Calculated properties

cubic lanthanum oxide (Ia-3, no. 206), S substituting for O / DD-RSH-CAM / minimum S–O interatomic distance in charge state +6: 1.50 Å / distance of the S atom from the lattice site, charge +6: 2.60 Å / minimum S–O interatomic distance in charge state +2: 1.67 Å / distance of the S atom from the lattice site, charge +2: 1.79 Å / minimum S–La interatomic distance in charge state 0: 2.66 Å / distance of the S atom from the lattice site, charge 0: 0.48 Å